DFT results

- BaIr2Si2 (0 0 1) (I4/mmm): r2SCAN surface formation energy 0.86 J/m^2
- CaPd2As2 (1 3 0) (Pccn): r2SCAN (remark: perhaps lowered by a distortion) surface formation energy 0.61 J/m^2
- La5RhSn4 (Cmcm), (041) surface: r2SCAN surface formation energy 0.73 J/m^2
- CoAlO3 (0 0 1) (Pna21), no spin: r2SCAN (remark: may be polar) surface formation energy 1.63 J/m^2
- thallium tetrachlorozincate (0 1 3) (Pnma): r²SCAN+rVV10 surface formation energy 0.23 J/m^2
- PbCdO3·H2O (1 0 2) (Amm2): r2SCAN surface formation energy 0.73 J/m^2
- Sc3Hf2N4 (2 0 1) (C2/m): r2SCAN surface formation energy 2.01 J/m^2
- wolframite-type magnesium molybdate (1 1 0): r²SCAN+rVV10 surface formation energy 0.93 J/m^2
- TaWB2 (Pmc21), (021) surface: r2SCAN surface formation energy 3.12 J/m^2
- Ti3B4C2 (0001) (R-3m): r2SCAN surface formation energy 1.03 J/m^2
- KPtGa6 (P4/nmm), (100) surface: r2SCAN surface formation energy 0.73 J/m^2
- BaBeGeO4 (1 1 -1) (P21/c): r2SCAN surface formation energy 0.86 J/m^2
- V7Mn6Fe2 (1 1 2) (I4/mmm): r2SCAN surface formation energy 2.43 J/m^2
- ZrSi2-type hafnium disilicide (0 2 1): r2SCAN surface formation energy 1.40 J/m^2
- Sr6WO6F6 (10-11) (R-3): r²SCAN+rVV10 surface formation energy 0.86 J/m^2
- KBa7In4Nb4O24 (2 1 0) (P-43m): r2SCAN surface formation energy 1.30 J/m^2
- Rh3In6Te (1 1 1) (Fmm2): r2SCAN surface formation energy 0.96 J/m^2
- Al2VO4 (1 2 1) (Imma): r2SCAN surface formation energy 1.24 J/m^2
- CaLa3Hf2Ru2O12 (0 1 0) (P1): r2SCAN surface formation energy 1.35 J/m^2
- Mo2PtN (10-11) (P63/mmc): r2SCAN surface formation energy 2.20 J/m^2
- Rb2ZrTi2O7 (0 0 1) (P21/m): r2SCAN surface formation energy 0.20 J/m^2
- IrAsSe (10-11) (R-3): r²SCAN+rVV10 (remark: may be polar) surface formation energy 1.86 J/m^2
- Ag15CuTa15NbO48 (1 1 0) (P1): r2SCAN surface formation energy 1.07 J/m^2
- K5In(CN2)3 (1 1 -1) (P1): r²SCAN+rVV10 (remark: may be polar) surface formation energy 0.43 J/m^2
- InAl4N5 (1 0 -3) (P21): r2SCAN surface formation energy 2.17 J/m^2
- Cu2CdO4 (I41/a), (213) surface: r²SCAN+U+rVV10 (remark: may be polar) surface formation energy 1.71 J/m^2
- AlB2-type niobium diboride (11-22) (P6/mmm): r2SCAN surface formation energy 2.02 J/m^2
- Ba2Ni2GeP (C2/m), (010) surface: r2SCAN surface formation energy 0.54 J/m^2
- GaAlGe2Se2 (0001) (R3m): r²SCAN+rVV10 surface formation energy 0.13 J/m^2
- Sr3AsBr3 (1 1 0) (Pm-3m): r2SCAN surface formation energy 0.46 J/m^2
- Mn5Ge3 (11-22) (P63/mcm): r2SCAN surface formation energy 1.20 J/m^2
- B3C26N3 (R3m), (01-12) surface: r²SCAN+D4 (remark: may be polar) surface formation energy 2.98 J/m^2